compound	symmetry	system	functional	remark	result
the reaction AlH2(acac)* → AlH(acac)* + H* on Ni(111)	-	acac: acetylacetonate	optB88-vdW//rev-vdW-DF2	this method puts whole depositions too far uphill; a bond is so stretched that an adsorbate may be little more than its pieces; a pose with a barely broken bond is lower	reaction energy (each species adsorbed separately) -0.86 eV
cubic In2O3	-	O–H defect pair (O_i–H_i), charge 0, spin 1/2, about C1 symmetry, nucleus: In with 6 O at 2.13 to 2.26 Å, 2.5 Å from the atom with the most spin	r²SCAN on HSE06 geometries	this charge is never the stable one	quadrupole coupling eQVzz/h of ¹¹⁵In 155 MHz; net spin on the atom (in its Voronoi cell) -0.004 electrons
first transition state in the aqueous cleavage of the Ge-Ge bond of Ge(GeH3)(OH)2-GeH3 (a cluster model of germanium) by HF with HCl	-	3 further explicit waters, etchant at 1 mol/L, its parts already together, associative path; at this point: Ge-F forms and 3 H transfers	ωB97M-V/SMD//B3LYP-D4	-	Ge-Ge Wiberg bond order (bond to the leaving group) 0.94; intrinsic atomic orbital charge on the central Ge 0.86 e; intrinsic atomic orbital charge on the leaving Ge 0.31 e; Ge-F Wiberg bond order (forming bond) 0.18
Σ49 (853)[-111] symmetric tilt grain boundary in bcc W	-	-	RPBE	not checked against measurements	work of separation 4.44 J/m²
Mo/MoO2/Mo trilayer of bcc Mo(110) and approximately 14 Å of MoO2 quenched from the melt	-	averaged over 3 small configurations, listed bottom upward, close-packed rows parallel	r²SCAN + Landauer transport	this method missed its lab check on sharp joins of pure metals; a learned potential made the glass	specific resistance 51.2 fΩ m²
SnO2 (P42/mnm) with F on 3.12% of the O sites (1.7×10²¹ cm⁻³)	-	periodic array of neutral dopants, at the undoped r2SCAN lattice, no spin-orbit coupling	TASK on r²SCAN geometries	not checked against measurements	Fermi level above the conduction band edge 1.478 eV
gaseous AlH2(OH2)	-	name: aquadihydridoaluminium	B2GP-PLYP-D3(BJ)//ωB97X-D3(BJ)	not checked against measurements	vertical ionization energy 6.70 eV; adiabatic ionization energy 5.52 eV; adiabatic electron affinity (the anion is in loosely held pieces) 0.82 eV; anion vertical detachment energy (the anion is in loosely held pieces) 1.77 eV
gas-phase DI channel e⁻ + TiF3Cl → 2e⁻ + TiF2Cl⁺ + F	-	-	CCSD(T)//ωB97X-D3(BJ)	not checked against measurements; some of this molecule's thresholds have a large triples correction	thermochemical threshold energy at 0 K 14.91 eV
amorphous phase of In-Ga-Zn-O with 1:1:2 cation stoichiometry	-	Zn atom (bonded to 4 O; to 3 O without the defect; 3.86 Å from the defect) at an O vacancy holding two H (charge 0; as two H on metals; the missing O was bonded to 1 In, 1 Ga and 2 Zn; nearest metals In at 1.9 Å, Zn at 2.4 Å, Zn at 2.4 Å, Ga at 2.7 Å and Zn at 3.4 Å)	LAK on r²SCAN geometries	such values missed their lab check; a learned potential made the glass; includes a lasting rearrangement of the glass	quadrupole coupling C_Q of ⁶⁷Zn 21.4 MHz
bare TiN(100)	-	tetrakis(ethylmethylamido)hafnium adsorbed, 1.16 nm² cell	transition-state theory on rev-vdW-DF2//r²SCAN+rVV10	not checked against measurements; crowded by its periodic images	Arrhenius activation energy of molecular desorption (250 °C) 2.22 eV; log10 of the rate constant of molecular desorption in s⁻¹ (150 °C) -1.8; log10 of the rate constant of molecular desorption in s⁻¹ (250 °C) 3.3; log10 of the rate constant of molecular desorption in s⁻¹ (350 °C) 6.7; log10 of the rate constant of molecular desorption in s⁻¹ (450 °C) 9.1
ZnInGaO4	R3m	Sb on In's site, with the pure elements as reservoirs	r²SCAN with HSE06 band edges	not checked against measurements	formation energy with Fermi level in mid gap -0.39 eV; most stable charge with Fermi level in mid gap 2 e
a free-standing (100) film of 8 cation layers cut from tetragonal (P42/nmc) ZrO2	-	indexed on a 3.6 × 3.6 × 5.2 Å cell, with 3 HCl taken up on each face per 37 Å² cell	r²SCAN+rVV10	not checked against measurements	mean cation Bader charge in cation layer 1 (counted from the surface, mean of both faces) 2.60 e; mean cation Bader charge in cation layer 2 (counted from the surface, mean of both faces) 2.67 e; mean cation Bader charge in cation layer 3 (counted from the surface, mean of both faces) 2.69 e; mean cation Bader charge in cation layer 4 (counted from the surface, mean of both faces) 2.69 e
polar Pca2₁ HfO2 with cation-site fractions of 3.12% In and 3.12% Nb	-	zero stress, one Hf30InNbO64 SQS supercell, coherent switching path through the t-phase	HSE06 on r²SCAN+rVV10 geometries	not checked against measurements	switching barrier 71.7 meV per formula unit
AbbA BccB stacking configuration of a parallel GaSe bilayer	-	stacking read from the bottom up, capitals denote anions, doped in a symmetric double-gate geometry, carrier temperature 300 K, ions clamped, steps taken as upper minus lower vacuum after extrapolating each to halfway between the outermost atomic planes	rev-vdW-DF2	the same calculation in r2SCAN+rVV10 missed its lab check	electrostatic potential step with 3×10¹³ electrons per cm² -19.7 mV
amorphous SiO2 slab terminated with OH at an areal density of 4.1 nm⁻²	-	etch step (*O)3SiF + CHF3(g) → (*O)2SiF2 + *OCHF2 (CHF3 breaking the Si-O back bond), Si site with initial bond lengths Si-F 1.58 Å and Si-O 1.60, 1.61, 1.63 Å, breaking the 1.63 Å bond, 1.45 nm² cell	HSE06-D3(BJ)//r²SCAN+rVV10 with a CCSD(T) cluster correction	r2SCAN+rVV10 missed its lab check on barriers; one patch of a glass that a learned potential made; one site of one small amorphous model; the reference surface relaxed to a lower form; the saddle may be that of another motion; the surface is metastable, as it has a lower form	activation barrier (from the adsorbed state) 2.52 eV; transition-state energy (relative to the separated reactants) 2.22 eV; reverse barrier 3.59 eV; overall barrier (largest rise from any state to a later one) 2.52 eV
monoclinic HfO2	P2_1/c	H–Mg defect pair (H_i–Mg_Hf), charge 0, spin 1/2, about C1 symmetry, nucleus: H with 1 O at 0.99 Å, 1 Mg at 2.09 Å and 1 Hf at 2.48 Å, part of the defect, 2.93 Å from the atom with the most spin	DD-PBE0 on HSE06 geometries	this charge is never the stable one	isotropic ¹H hyperfine coupling a -0.46 MHz; axial ¹H hyperfine coupling b (A∥ = a + 2b) 2.38 MHz; net spin on the atom (in its Voronoi cell) 0.000 electrons